Calculated properties

According to RPBE, diffusion of tin in bulk iridium (remark: the same calculation in r2SCAN missed its lab check) has an energy of the substitutional Sn above the most stable state of Sn there of 0.00 eV and an energy of the pair of substitutional Sn and a vacancy on Ir sites above the most stable state of Sn there of 1.12 eV.
According to DFT (PBEsol), intergranular tin diffusion along the Σ3(111)[1$\bar{1}$0] symmetrical tilt boundary in fcc rhodium (remark: the same calculation in r2SCAN missed its lab check) has an energy of the substitutional Sn above the most stable state of Sn there of 0.00 eV and an energy of the pair of substitutional Sn and a vacancy on Rh sites above the most stable state of Sn there of 1.50 eV.